First-principles data

4H-stannic sulfide (P63mc) (+1.8% [0001]/[1-100] shear strain) was studied in r2SCAN+D3(BJ), where its strain energy Es equals 0.222 meV atom⁻¹ and its shear stress σs equals 0.172 GPa.

Within r2SCAN+D3(BJ), Nb4N3 (Cmmm) is found to have an electronic density of states near the Fermi level (within about 0.2 eV) of 0.471 states/eV per atom.

As4Se3Te3 (Cm) (-3% biaxial strain in the (100) plane) was studied in evGW@r2SCAN, where its calculated direct band gap equals 0.817 eV.

Within HSE06, Sn3S4Te2 (P3m1) (remark: doubtful: it includes the strain energy of another functional's geometry) is found to have an enthalpy of formation of -0.2 eV atom⁻¹.